## half-Heusler MgAuSn (space group F-43m), averaged over orientations, single crystal with fully diffuse surfaces
PBEsol + a Boltzmann size-effect model results
remark: not checked against measurements; its bulk resistivity comes from a calculation that missed its lab check
film resistivity ρ at t = 5 nm, T = 295 K: 18.1 μΩ cm
film resistivity ρ at t = 10 nm, T = 295 K: 13.0 μΩ cm
film resistivity ρ at t = 20 nm, T = 295 K: 10.1 μΩ cm
film resistivity ρ at t = 50 nm, T = 295 K: 8.29 μΩ cm